Rb2BiNbO6 (rubidium bismuth niobium oxide) in Fm-3m, cubic by GW (G0W0@PBE) → theoretical lowest direct bandgap 1.152 eV
H2SeO4 in P212121, +1% uniaxial strain along [010] by LDA → CBM effective mass 0.61 m0